According to DFT-PBEsol, WSnO4 (space group No. 65) has a transverse acoustic velocity vT in polycrystalline form of 3.195 km s⁻¹ and an elastic-constant Debye temperature TD of 458.8 K.